Mg2Al2Se5 (#164), temp. 300 K
functional: r2SCAN+rVV10
median velocity of phonons carrying heat along the best-conducting direction: 1.9 km s⁻¹
median lifetime of heat-carrying phonons along the direction of highest thermal conductivity: 11 ps

CrAsSe4 (#12), temp. 300 K
functional: r2SCAN+rVV10
median velocity of phonons carrying heat along the best-conducting direction: 2.1 km s⁻¹
median lifetime of heat-carrying phonons along the direction of highest thermal conductivity: 11 ps

MnHfSe4 (#10), temp. 600 K
functional: r2SCAN+rVV10
median group velocity of heat-carrying phonons along the direction of lowest thermal conductivity: 1.2 km s⁻¹
median τ_ph (heat carriers, lowest-κ direction): 30 ps

BaSiN2 (Cmce), at 300 K
functional: r²SCAN
median velocity of phonons carrying heat along the best-conducting direction: 2.5 km s⁻¹
median lifetime of heat-carrying phonons along the direction of highest thermal conductivity: 8.8 ps

RbFe2Se3 (Cmcm), at 300 K
functional: r2SCAN+rVV10
median velocity of phonons carrying heat along the best-conducting direction: 1.2 km s⁻¹
median lifetime of heat-carrying phonons along the direction of highest thermal conductivity: 3.6 ps

leiteite (zinc metaarsenite), temp. 300 K
functional: r2SCAN+rVV10
median velocity of phonons carrying heat along the best-conducting direction: 1.6 km s⁻¹
median lifetime of heat-carrying phonons along the direction of highest thermal conductivity: 12 ps

NdBi2O4I (#123), temp. 300 K
functional: r²SCAN
median group velocity of heat-carrying phonons along the direction of lowest thermal conductivity: 1.7 km s⁻¹
median τ_ph (heat carriers, lowest-κ direction): 42 ps

Nb2NiSe2S4 (#12), temp. 600 K
functional: r2SCAN+rVV10
median group velocity of heat-carrying phonons along the direction of lowest thermal conductivity: 1.2 km s⁻¹
median τ_ph (heat carriers, lowest-κ direction): 28 ps